Calculated properties

Q: What does r²SCAN+rVV10 give for BaAg2GeSe4 (I222)?
A: The first moment of the normalized silver partial phonon density of states is 73 1/cm, the first moment of the normalized barium partial phonon density of states is 79 1/cm, the first moment of the normalized germanium partial phonon density of states is 203 1/cm and the first moment of the normalized selenium partial phonon density of states is 137 1/cm.

Q: What does r²SCAN+rVV10 give for P2Se (P21/m)?
A: The first moment of the normalized phosphorus partial phonon density of states is 286 1/cm and the first moment of the normalized selenium partial phonon density of states is 136 1/cm.

Q: What does r²SCAN+rVV10 give for ordered Cd0.75Zn0.25Te (No. 121)?
A: The first moment of the normalized cadmium partial phonon density of states is 96 1/cm, the first moment of the normalized zinc partial phonon density of states is 135 1/cm and the first moment of the normalized tellurium partial phonon density of states is 110 1/cm.

Task: estimate the r²SCAN+rVV10 result for SrAl2Sb2 (strontium aluminum antimonide) (No. 166).
Answer: phonon band center 166 1/cm, Debye temperature from the first moment of the phonon density of states 318 K, largest phonon DOS gap 120 1/cm, vibrational zero-point energy 30.8 meV per atom and constant-volume specific heat (Cv, 298 K) 0.302 J/g·K

Q: What does r²SCAN+rVV10 give for InSn2Se4 (indium tin selenide) (No. 122)?
A: The first moment of the normalized indium partial phonon density of states is 108 1/cm, the first moment of the normalized tin partial phonon density of states is 93 1/cm and the first moment of the normalized selenium partial phonon density of states is 116 1/cm.

Q: What does r2SCAN give for Zr3In (Pm-3m)?
A: The first moment of the normalized zirconium partial phonon density of states is 140 1/cm and the first moment of the normalized indium partial phonon density of states is 127 1/cm.

Task: estimate the r²SCAN+U result for Mn2TiO4 (P4322).
Answer: first moment of the normalized manganese partial phonon density of states 192 1/cm, first moment of the normalized titanium partial phonon density of states 296 1/cm and first moment of the normalized oxygen partial phonon density of states 416 1/cm

Task: estimate the r2SCAN result for Cu2Te2O5Cl2 (No. 81).
Answer: first moment of the normalized copper partial phonon density of states 197 1/cm, first moment of the normalized tellurium partial phonon density of states 173 1/cm, first moment of the normalized chlorine partial phonon density of states 151 1/cm and first moment of the normalized oxygen partial phonon density of states 434 1/cm